First-principles data

According to PBEsol, Co2RuPd [P21/m] has a net magnetization of 0.8 μB per atom.
At the PET-OMAD-S (machine-learned potential) level, Ti3TaSn2 [P-3m1] (remark: without LO-TO splitting) shows a top zone-centre optical mode of 280 cm^-1.